Ti2V3P5 in P63/mmc (no spin) was studied in r²SCAN+rVV10, where its theoretical density equals 4.72 g/cm^3, its atomization energy per atom equals 5.24 eV atom⁻¹ and its D(E_F) equals 0.805 per eV per atom.
CaAl2F8 in P21/m was studied in r²SCAN, where its theoretical density equals 3.31 g/cm^3 and its atomization energy per atom equals 5.42 eV atom⁻¹.
Bi5Ni2ScY2 in P-4m2, No. 115 was studied in r²SCAN+rVV10, where its theoretical density equals 9.36 g/cm^3, its decomposition energy (negative if stable) equals 26 meV per atom, its atomization energy per atom equals 4.19 eV atom⁻¹ and its D(E_F) equals 0.35 per eV per atom.
Within r²SCAN, NbO2F in Cc, No. 9 is found to have a theoretical density of 4.03 g/cm^3, a decomposition energy (negative if stable) of 37 meV per atom and an atomization energy per atom of 6.31 eV atom⁻¹. In the lab, NbO2F (cubic, Pm-3m) shows a density of 4 g/cm³ (298 K).
Within r²SCAN, cubic perovskite MoBaO3 is found to have a theoretical density of 7.01 g/cm^3, a decomposition energy (negative if stable) of -24 meV per atom, an atomization energy per atom of 5.88 eV atom⁻¹ and a D(E_F) of 0.31 per eV per atom. When it is measured, the density is 7.079 g/cm³ (perovskite type, X-ray cell volume).
Within r²SCAN, AlSi in Cmmm, No. 65 is found to have a theoretical density of 2.58 g/cm^3, a decomposition energy (negative if stable) of 100 meV per atom, an atomization energy per atom of 4.03 eV atom⁻¹ and a D(E_F) of 0.27 per eV per atom.
Within r²SCAN+U, NiKO2 in C2/m, No. 12 is found to have a theoretical density of 3.14 g/cm^3.
Within r²SCAN, Nb8Si in Immm, No. 71 is found to have a theoretical density of 8.11 g/cm^3, a decomposition energy (negative if stable) of 8 meV per atom, an atomization energy per atom of 6.45 eV atom⁻¹ and a D(E_F) of 0.94 per eV per atom.